Simulation summary

Ge-site vacancy close to the SiO2/Si0.25Ge0.75(001) interface with relaxed Si0.25Ge0.75, 4.7 Å deep in Si0.25Ge0.75 from interface 2, site coordinated by 3 Ge and 1 Si by HSE (remark: one site in one model; shallow levels aren't counted; includes a wider rearrangement of the stack; a broken-symmetry spin state) -> charge state with minimum formation energy at the Si0.25Ge0.75 VBM 0.00 e, thermodynamically stable charge state at E_F = E_CBM in Si0.25Ge0.75 -2 e